When MgCdSe2 (P1) is calculated with PBEsol (remark: doubtful), the mean electronic relative permittivity is 6.396 and the long-wavelength refractive index (mean over directions) is 2.529.
We ran r²SCAN on CsAlF4 (P4/mmm) and found that its mean electronic relative permittivity is 2.180, its long-wavelength refractive index (mean over directions) is 1.477 and its birefringence (extraordinary less ordinary index) is -0.025.
We ran AM05 on I2KTl (R3m, #160) and found that its mean electronic relative permittivity is 3.875, its long-wavelength refractive index (mean over directions) is 1.969 and its birefringence (extraordinary less ordinary index) is -0.002.
When Mg2SeSiTe3 (Cm, #8) is calculated with PBEsol, the mean electronic relative permittivity is 6.440 and the long-wavelength refractive index (mean over directions) is 2.538.
When AlAsCdS (R3m, #160) is calculated with AK13, the mean electronic relative permittivity is 5.982 and the long-wavelength refractive index (mean over directions) is 2.446.
When CaAg2S2 (I4/mmm) is calculated with PBEsol (remark: doubtful), the mean electronic relative permittivity is 10.18 and the long-wavelength refractive index (mean over directions) is 3.191.
When C6Ca2MgN6O6 (R-3, #148) is calculated with PBEsol, the mean electronic relative permittivity is 3.550, the long-wavelength refractive index (mean over directions) is 1.884 and the birefringence (extraordinary less ordinary index) is -0.337.
When KO2Sb (C2/c, #15) is calculated with r²SCAN+D3(BJ)-ATM, the mean electronic relative permittivity is 3.541 and the long-wavelength refractive index (mean over directions) is 1.882.
When AsN6PZn4 (Cm, #8) is calculated with r²SCAN, the mean electronic relative permittivity is 5.354 and the long-wavelength refractive index (mean over directions) is 2.314.
When C4CsN3 (P-1, #2) is calculated with r²SCAN, the mean electronic relative permittivity is 2.141 and the long-wavelength refractive index (mean over directions) is 1.463.
When AlAs3Ga3P (Pmm2, #25) is calculated with PBEsol (remark: doubtful), the mean electronic relative permittivity is 11.85 and the long-wavelength refractive index (mean over directions) is 3.442.
When ordered AlP0.5Sb0.5 (Pmc21, #26) is calculated with r²SCAN (remark: doubtful), the mean electronic relative permittivity is 9.000 and the long-wavelength refractive index (mean over directions) is 3.000.
We ran PBEsol on F6TaTl (R-3m, #166) and found that its mean electronic relative permittivity is 2.524, its long-wavelength refractive index (mean over directions) is 1.589 and its birefringence (extraordinary less ordinary index) is 0.028.
When Ag2BrH6IN2 (Pm, #6) is calculated with r²SCAN, the mean electronic relative permittivity is 3.606 and the long-wavelength refractive index (mean over directions) is 1.899.
We ran PBEsol on Ag2KRb3Sb2 (Pm, #6) (remark: doubtful) and found that its mean electronic relative permittivity is 7.162 and its long-wavelength refractive index (mean over directions) is 2.676.
We ran r²SCAN+D3(BJ)-ATM on SrSnV2O8 (P-3m1) and found that its mean electronic relative permittivity is 3.434, its long-wavelength refractive index (mean over directions) is 1.853 and its birefringence (extraordinary less ordinary index) is -0.064.